Calculated properties

diffusion of the pair of substitutional S and a vacancy on Ni sites along the Σ7 (321)[-111] symmetric tilt grain boundary in CsCl-type NiAl by r2SCAN (remark: not checked against measurements) → ΔE_seg (reference: same defect in bulk NiAl, negative = segregation favored) -1.72 eV